A Fe-for-Ge substitution (FeGe) in zincblende Ge0.5Si0.5 was studied in r2SCAN with HSE06 band edges (remark: a further charge may be stable; this method missed its lab check), where its highest stable charge equals 0.00 e.
Within r2SCAN+rVV10, a 3-atom Rh cluster on Ru(0001), with a quarter layer of O in hcp hollows (2×2) (lowest heaped or upright form) (remark: the slab's magnetism may be an artefact) is found to have a shortest Rh-Rh distance within the cluster of 2.44 Å, a shortest distance to a surface Ru atom of 2.52 Å, a net Bader charge on the cluster of 0.02 e, a net Hirshfeld spin moment on the cluster of 1.7 μB and an adhesion energy against the free cluster frozen in this shape (positive if bound) of 6.05 eV.
Within scalar-relativistic r2SCAN, the F + Ba system (two neutral atoms in free space) (in the lowest electronic state located) is found to have a highest occupied orbital energy (1.8 Å apart) of -2.66 eV.
Within CCSD(T)//ωB97X-D3(BJ), gaseous TaO(NH2)2 (name: diamidooxotantalum) (remark: not checked against measurements) is found to have a vertical ionization energy of 7.55 eV, an adiabatic ionization energy of 7.09 eV, a vertical electron affinity of 0.82 eV, an adiabatic electron affinity of 0.92 eV and an anion vertical detachment energy of 0.91 eV.